{"compound": "Cs2BrClF2", "space_group": "I4mm", "system": "neutral Cl-on-Br antisite, 30-atom cell, from the pure elements", "method": "HSE06", "remark": "doubtful: it includes the strain energy of another functional's geometry", "defect formation energy [eV]": 0.11}
{"compound": "Ga3Al5P8", "space_group": "R3m", "system": "neutral Ga vacancy (site 3 of 3), 48-atom cell, from the pure elements", "method": "PBEsol", "defect formation energy [eV]": 4.57}
{"compound": "SrSi2", "space_group": "R-3m", "system": "neutral Si vacancy (site 1 of 2), 24-atom cell, Si-rich", "method": "r2SCAN+SOC", "remark": "doubtful: it includes the strain energy of another functional's geometry", "defect formation energy [eV]": 2.40}
{"compound": "tantalum tungsten vanadium sulfide Ta2WVS8", "space_group": "P3m1", "system": "neutral sulfur vacancy (site 5 of 8), 36-atom supercell, elemental reference states", "method": "r2SCAN+D3(BJ)", "remark": "doubtful: it includes the strain energy of another functional's geometry", "defect formation energy [eV]": 1.58}
{"compound": "barium platinum phosphide BaPt2P", "space_group": "I4_1/amd", "system": "neutral barium vacancy, 32-atom supercell, elemental reference states", "method": "optPBE-vdW", "remark": "doubtful: it includes the strain energy of another functional's geometry", "defect formation energy [eV]": 4.26}
{"compound": "Mn2IrAl intermetallic", "space_group": "F-43m", "system": "neutral manganese vacancy (next to 4 Ir and 4 Mn), 32-atom supercell, elemental reference states", "method": "r2SCAN+rVV10", "remark": "doubtful", "defect formation energy [eV]": 1.02}
{"compound": "In7GaP8", "space_group": "Fmm2", "system": "neutral P vacancy (site 4 of 4), 32-atom cell, from the pure elements", "method": "AM05", "remark": "doubtful: it includes the strain energy of another functional's geometry", "defect formation energy [eV]": 2.55}
{"compound": "barium yttrium platinum phosphide BaYPt2P2", "space_group": "P-3m1", "system": "neutral yttrium vacancy, 24-atom supercell, elemental reference states", "method": "HSE06", "remark": "doubtful: it includes the strain energy of another functional's geometry", "defect formation energy [eV]": 5.86}
{"compound": "Mg2AuAg", "space_group": "P4/mmm", "system": "neutral Au-on-Ag antisite, 32-atom cell, from the pure elements", "method": "r2SCAN-L", "remark": "doubtful: it includes the strain energy of another functional's geometry", "defect formation energy [eV]": -0.77}
{"compound": "Ir2RhAl3 intermetallic", "space_group": "P4/mmm", "system": "neutral rhodium vacancy, 24-atom supercell, elemental reference states", "method": "vdW-DF", "remark": "doubtful: it includes the strain energy of another functional's geometry", "defect formation energy [eV]": 1.55}
{"compound": "indium aluminum phosphide In4Al3P7", "space_group": "R3m", "system": "neutral phosphorus vacancy (site 5 of 7), 42-atom supercell, elemental reference states", "method": "MACE-MPA-0+D3(BJ) (machine-learned potential)", "defect formation energy [eV]": 1.46}
{"compound": "zirconium tantalum sulfide Zr3TaS8", "space_group": "R-3m", "system": "neutral carbon interstitial, 24-atom supercell, elemental reference states", "method": "rVV10", "defect formation energy [eV]": 2.15}
{"compound": "Ga4Al3As7", "space_group": "R3", "system": "neutral As vacancy (next to 1 Al and 3 Ga), 42-atom cell, from the pure elements", "method": "PBEsol", "remark": "doubtful", "defect formation energy [eV]": 3.36}
{"compound": "Ta3Nb2C2N3", "space_group": "P3m1", "system": "neutral C-on-N antisite (next to 6 Nb), 40-atom cell, from the pure elements", "method": "SevenNet-0 (machine-learned potential)", "defect formation energy [eV]": 1.58}
{"compound": "iridium germanide IrGe2", "space_group": "C2/m", "system": "neutral germanium vacancy (site 3 of 3), supercell of 36 atoms, under germanium-rich conditions", "method": "rev-vdW-DF2", "remark": "doubtful: it includes the strain energy of another functional's geometry", "defect formation energy [eV]": 1.89}
{"compound": "Sc4In2AlN7", "space_group": "Imm2", "system": "neutral N vacancy (site 1 of 7), 28-atom cell, from the pure elements", "method": "LDA", "remark": "doubtful: it includes the strain energy of another functional's geometry", "defect formation energy [eV]": 3.27}
{"compound": "CaRhGa3 intermetallic", "space_group": "I4mm", "system": "neutral gallium vacancy (8-fold site), 25-atom supercell, elemental reference states", "method": "MACE-MPA-0 (machine-learned potential)", "defect formation energy [eV]": 1.78}
{"compound": "ordered FeGa0.5Al0.5", "space_group": "Fm-3m", "system": "neutral antisite aluminum on the gallium sublattice, 32-atom supercell, elemental reference states", "method": "r2SCAN", "remark": "doubtful", "defect formation energy [eV]": -0.80}
{"compound": "cesium potassium cadmium fluoride Cs2KCdF6", "space_group": "C2/m", "system": "neutral oxygen interstitial, 30-atom supercell, elemental reference states", "method": "r2SCAN", "defect formation energy [eV]": 2.07}
{"compound": "rubidium scandium telluride RbScTe2", "space_group": "P6_3/mmc", "system": "neutral rubidium vacancy, 32-atom supercell, elemental reference states", "method": "r2SCAN", "remark": "doubtful", "defect formation energy [eV]": 2.47}
{"compound": "tin telluride SnTe2", "space_group": "P-3m1", "system": "neutral antisite tin on the tellurium sublattice, supercell of 27 atoms, under tellurium-rich conditions", "method": "PET-MAD-S 1.6 (machine-learned potential)", "remark": "doubtful: it includes the strain energy of another functional's geometry", "defect formation energy [eV]": 0.71}
{"compound": "stillwellite-type BaBAsO5", "system": "neutral oxygen vacancy (next to 1 As), 24-atom supercell, elemental reference states", "method": "HSE06", "defect formation energy [eV]": 2.09}
{"compound": "SrAl12 intermetallic", "space_group": "I4/mmm", "system": "neutral aluminum vacancy (site 3 of 3), supercell of 52 atoms, under aluminum-rich conditions", "method": "LDA", "remark": "doubtful: it includes the strain energy of another functional's geometry", "defect formation energy [eV]": 0.58}
{"compound": "scandium lead zirconium oxide Sc2PbZrO6", "space_group": "Pmn2_1", "system": "neutral zirconium vacancy, 40-atom supercell, elemental reference states", "method": "r2SCAN", "defect formation energy [eV]": 11.27}
{"compound": "Mg2Pt5Au", "space_group": "Pbam", "system": "neutral Mg-on-Pt antisite (site 2 of 3), 32-atom cell, from the pure elements", "method": "PET-OMAD-S (machine-learned potential)", "defect formation energy [eV]": -0.74}
{"compound": "Mg3Y2Cu intermetallic", "space_group": "R-3m", "system": "neutral antisite magnesium on the copper sublattice, 24-atom supercell, elemental reference states", "method": "SOGGA11", "defect formation energy [eV]": 0.05}
{"compound": "Ba5Ca", "space_group": "P4/mmm", "system": "neutral Ca interstitial, 24-atom cell, Ca-rich", "method": "r2SCAN", "defect formation energy [eV]": 1.42}
{"compound": "magnesium hafnium titanium nitride Mg3HfTi2N6", "space_group": "C2/m", "system": "neutral magnesium vacancy (site 1 of 2), 48-atom supercell, elemental reference states", "method": "r2SCAN+rVV10", "remark": "doubtful: it includes the strain energy of another functional's geometry", "defect formation energy [eV]": 5.79}
{"compound": "tantalum germanide Ta3Ge2", "space_group": "P4/mbm", "system": "neutral germanium vacancy, supercell of 30 atoms, under germanium-rich conditions", "method": "PBEsol", "defect formation energy [eV]": 1.53}
{"compound": "Hf12ZrAl3 intermetallic", "space_group": "P4/mmm", "system": "neutral antisite hafnium on the aluminum sublattice (site 2 of 2), 32-atom supercell, elemental reference states", "method": "r2SCAN", "defect formation energy [eV]": 1.62}
{"compound": "MgSc2Hf intermetallic", "space_group": "P4/mmm", "system": "neutral antisite hafnium on the magnesium sublattice, 48-atom supercell, elemental reference states", "method": "PBEsol", "defect formation energy [eV]": 1.21}
{"compound": "tungsten molybdenum carbide WMo5C3", "space_group": "Cm", "system": "neutral molybdenum vacancy (site 4 of 5), 36-atom supercell, elemental reference states", "method": "r2SCAN", "defect formation energy [eV]": 2.43}